Simulation summary

AlInCu₂O₄ [P3̄m1] was studied in BLYP, where its atomic volume equals 12.8 A^3/atom.